Calculated properties

BiScSe₂Te, 2D form; WC (remark: doubtful); E_vac − E_VBM: 6.19 eV
NbO₆Pb₂Ti (space group P4/mmm, tetragonal), at 5 gigapascals; rev-vdW-DF2; D(E) averaged from about 0.2 eV below to about 0.2 eV above EF: 0.231 states/eV per atom